Computed values

Formula & Case & Theory & Remark & Vineyard prefactor for hopping across [001] [THz] & Magnitude of the imaginary frequency at the saddle point, across [001] [THz] \\
\hline
surface Al vacancy on Al/Ni-terminated NiAl(110) (CsCl structure) & ideal bulk-truncated surface & r2SCAN & not checked against measurements & 82 & 2.5 \\